PET-OMAD-S (machine-learned potential) gives ordered In0.75Al0.25P0.5Sb0.5 in Cmm2 a Debye temperature Θ_D from the average sound velocity of 238.8 K.
PET-OMAD-S (machine-learned potential) gives Be2TeO in Cm a Debye temperature Θ_D from the average sound velocity of 347.9 K.
DFT-PBEsol gives CdGa4P4S in R3m a Debye temperature Θ_D from the average sound velocity of 380.0 K.
DFT-PBEsol predicts that ordered Mg0.6Zn0.4Se in I-4m2 has a Debye temperature Θ_D from the average sound velocity of 249.5 K.
PET-OMat-S (machine-learned potential) gives SrNbO2 in R-3m a Debye temperature Θ_D from the average sound velocity of 403.2 K.
MACE-MPA-0 (machine-learned potential) predicts that W2MnCo3Ga2 in I4mm has a Debye temperature Θ_D from the average sound velocity of 379.6 K.
DFT-PBEsol gives GaGe2Sb in I-42d a Debye temperature Θ_D from the average sound velocity of 281.0 K.
DFT-PBEsol predicts that MgAg2SiTe4 in I-42m has a Debye temperature Θ_D from the average sound velocity of 173.7 K.